First-principles data

HSE06 hybrid DFT run on interstitial H near the interface of SiO2 on the polar faces of Al0.25Ga0.75N, 1.0 Å into the amorphous SiO2 from interface 1, the metal face, (0001), of Al0.25Ga0.75N against SiO2, bonded to 1 O at charge +1, bonded to 1 Ga at charge -1, Fermi level at the VBM of Al0.25Ga0.75N, against H2 molecules (remark: one site in one model; the H stays a proton, with its electrons on the stack's own atoms; not checked against measurements) finished: defect formation energy in charge state 0 = 0.64 eV
rev-vdW-DF2 run on Pt(111) with adsorbed CH₂NCH₂ (remark: this method missed its lab check) finished: energy of formation from CH₄(g), NH₃(g) and H₂(g) = 1.96 eV
optB88-vdW//rev-vdW-DF2 run on CH₂C adsorbed on Al/Cu-terminated η2-CuAl(001) (axes b < c < a) (remark: the same calculation in rev-vdW-DF2 missed its lab check) finished: reaction energy of formation from gaseous CH₄ and gaseous H₂ = 2.65 eV
r²SCAN+rVV10//rev-vdW-DF2 run on Ru–cyclo[C(CH₂CH₂)CHCHCHCHCH] fragment on the Ru(101̄5) surface carrying 13.3 preadsorbed O atoms per nm², 1.35 nm² cell (remark: the same calculation in rev-vdW-DF2 missed its lab check on clean surfaces; the layer rearranges into a higher form than its reference, and a lower one may exist; the search may have missed a lower arrangement of the layer) finished: ΔEf (vs. Ru(s), CH₄(g), H₂(g)) = 8.56 eV, shift in adsorption energy vs. the clean surface (positive if weaker) = 2.60 eV
r2SCAN meta-GGA run on O monovacancy near the interface of ZnO(112̄0) capped with amorphous Al₂O₃, 0.8 Å into the amorphous Al2O3 from interface 2, at a site bonded to 2 Al + 1 Zn, Fermi level at the VBM of ZnO, against O2 molecules (remark: one site in one model; not converged with the cell's size; not checked against measurements) finished: defect formation energy in charge state +1 = 4.64 eV, defect formation energy in charge state 0 = 6.01 eV
HISS run on Ge on Si's site near the interface of SiO2 on Si0.5Ge0.5(001) strained to Si, 3.0 Å into the amorphous SiO2 from interface 1, at a site bonded to 4 O, Fermi level at the VBM of Si0.5Ge0.5, against Ge and Si (remark: one site in one model; not checked against measurements) finished: defect formation energy in charge state 0 = 3.96 eV
HISS run on substitutional N on an O site near the amorphous Al₂O₃/amorphous InGa₃Zn₂O₈ interface, 0.7 Å into the amorphous Al2O3 from interface 1, at a site bonded to 3 Al, Fermi level at the VBM of amorphous InGa3Zn2O8, against N2 molecules and O2 molecules (remark: one site in one model; not checked against measurements) finished: defect formation energy in charge state 0 = 5.30 eV, defect formation energy in charge state -1 = 8.07 eV
optB88-vdW//rev-vdW-DF2 run on CH₃O adsorbed on Ir(111) precovered with hexafluoroacetylacetonate at 1.9 per nm², 1.61 nm² cell, hfac: hexafluoroacetylacetonate (remark: the same calculation in rev-vdW-DF2 missed its lab check on clean surfaces) finished: energy of formation from CH₄(g), H₂O(g) and H₂(g) = 0.95 eV
RPBE//rev-vdW-DF2 run on Zr(cyclo[CCHCHCHCH])(CH3)2Cp adsorbed on Al-terminated D023-ZrAl3(110) (remark: the same calculation in rev-vdW-DF2 missed its lab check) finished: ΔEf (vs. Zr(s), CH₄(g), H₂(g)) = 12.92 eV
optB88-vdW//rev-vdW-DF2 run on cyclo[CCCCHCH](ads) on Ti₅Si₃(0001), Si/Ti-terminated (remark: the same calculation in rev-vdW-DF2 missed its lab check; the program warned about an electronic state) finished: reaction energy of formation from gaseous CH₄ and gaseous H₂ = 4.35 eV
HSE06 hybrid DFT run on interstitial O near the monoclinic HfO₂(001)/amorphous SiO₂ interface, 0.1 Å into the amorphous SiO2 from interface 2, bonded to 2 Si at charge 0, bonded to 2 Si at charge -2, Fermi level at the VBM of monoclinic HfO2, against O2 molecules (remark: one site in one model; the defect moves or rebonds away from this site; its depth differs with its charge; not checked against measurements) finished: defect formation energy in charge state -1 = 3.93 eV
HSE06+D3(BJ) run on S on O's site near the interface of amorphous HfO2 on monolayer MoS2, 5.5 Å into the amorphous HfO2 from interface 2, at a site bonded to 3 Hf, Fermi level at the VBM of monolayer MoS2, against orthorhombic S8 and O2 molecules (remark: one site in one model; not converged with the cell's size; its depth differs with its charge; not checked against measurements) finished: defect formation energy in charge state +4 = -1.97 eV, defect formation energy in charge state +2 = 0.70 eV
RPBE//rev-vdW-DF2 run on CoCl adsorbate on the CoAl(110) slab with mixed Al–Co termination and a pre-existing adlayer of 3.3 CH₃CH(CH₂)CH₃ units per nm², 0.91 nm² cell (remark: the same calculation in rev-vdW-DF2 missed its lab check on clean surfaces) finished: ΔEf (vs. Co(s), HCl(g), H₂(g)) = -0.70 eV
r²SCAN+rVV10 run on O interstitial near the amorphous HfO₂/monolayer WSe₂ interface, 6.8 Å into the amorphous HfO2 from interface 2, bonded to 2 Hf + 1 O at charge 0, bonded to 3 Hf at charge -2, Fermi level at the VBM of monolayer WSe2, against O2 molecules (remark: one site in one model; not checked against measurements) finished: defect formation energy in charge state 0 = 0.60 eV
DD-PBE0 run on interstitial Cl in amorphous In-Zn oxide (In:Zn = 1:5), at a site where it rests at charge -1 as a chloride ion, with Cl bonded to Zn at 2.44 Å, Zn at 2.57 Å, Zn at 2.76 Å, In at 2.76 Å, Fermi level at the conduction band minimum, against ½Cl2 (remark: a learned potential made the glass; not checked against measurements; one site in one model) finished: formation energy in charge state -1 = -0.53 eV
optB88-vdW//rev-vdW-DF2 run on CHCHCH on Al/Cu-terminated θ-CuAl₂(101) (remark: the same calculation in rev-vdW-DF2 missed its lab check; the surface itself rearranges) finished: reaction energy of formation from gaseous CH₄ and gaseous H₂ = 3.55 eV